Calculated properties

At the ωB97X-D3(BJ) level, the gas-phase oxidative addition Ru(cymene) + PH3 → RuH(cymene)(PH2) (cymene: p-cymene) shows a second reactant's reacting P–H bond length of 1.42 Å, a MBO of the reacting P–H bond in reactant 2 of 0.98 and a phosphorus partial charge in reactant 2 (Hirshfeld scheme) of 0.02 e.